Calculated properties

Task: estimate the RPBE-D3//r²SCAN+rVV10 result for W(NtBu)2(NMe2)2 adsorbed on hydroxylated α-Al2O3(0001), with 15.3 bridging OH per nm² (adsorbed as the whole molecule, 0.73 per square nanometre) (remark: not checked against measurements).
Answer: adsorption energy, negative when adsorption is favourable -1.16 eV